* Ta3Nb7 (C2/m, monoclinic): r2SCAN meta-GGA mean atomic volume 18.0 Å3/atom
* Hf3Cr2In3 (Immm, orthorhombic): MACE-MPA-0 (machine-learned potential) (remark: not the ground state; doubtful: it relaxed to a cell whose proportions differ from the given one's by over 8%) Hill-averaged shear modulus G_H 40.31 GPa, aggregate Young's modulus Y (VRH) 106.6 GPa, Poisson's ratio (Hill) 0.322, polycrystalline longitudinal sound velocity 3.843 km/s, transverse sound velocity v_t of the polycrystalline aggregate 1.970 km/s, Debye temperature (elastic) 243.4 K